DFT results

An O atom (of a hydroxyl; neighbours Zn at 1.98 Å (which has 4 O), In at 2.20 Å (6 O), In at 2.46 Å (6 O); H at 0.980 Å; 0.98 Å from the defect) at interstitial H (charge +1; as a hydroxyl; nearest metals Zn at 2.4 Å, In at 2.7 Å, In at 2.9 Å, Zn at 2.9 Å and In at 2.9 Å) in InGaZnO₄ (amorphous) was studied in r²SCAN with half a core hole (remark: such values missed their lab check; a learned potential made the glass; includes a lasting rearrangement of the glass), where its O K-edge NEXAFS onset shift referenced to the same atom without the defect equals 1.78 eV and its O K-edge NEXAFS centroid shift referenced to the same atom without the defect equals 1.23 eV.